DFT results

Within r²SCAN, an In atom (bonded to 6 O at 2.06 to 2.57 Å) in amorphous In-Ga-Zn oxide (In:Ga:Zn = 3:1:1) (defect-free, quenched sample 4) (remark: such values missed their lab check, which had only other elements; a learned potential made the glass) is found to have a C_Q (e²qQ/h) of ¹¹⁵In of 283 MHz and a quadrupolar asymmetry parameter ηQ of 0.60. A Zn atom (bonded to 4 O at 1.92 to 2.07 Å) in amorphous In-Ga-Zn-O (In:Ga:Zn = 2:2:1) (pristine, quenched model 1) was studied in r2SCAN with semicore states (remark: such values missed their lab check; a learned potential made the glass), where its ⁶⁷Zn quadrupolar coupling constant C_Q equals 18.5 MHz. The etch step *WOCl3 + *Cl → WOCl4(g) (the W is an adatom, and takes Cl from the terrace) on W(110) with its terrace covered by 3.5 Cl per nm² (cell area 1.13 nm²) was studied in r2SCAN+rVV10 (remark: not checked against measurements; its electronic state is in doubt; the initial surface has a lower form), where its reaction energy to the adsorbed product in its most stable configuration found equals 0.81 eV. Within optB88-vdW//rev-vdW-DF2, the loss of one H atom from adsorbed CH2C(CH2)O to the Ru(10-15) surface, leaving CH2C(CH)O* and H* (remark: not checked against measurements) is found to have a ΔE of reaction with adsorbates at infinite separation of 0.02 eV.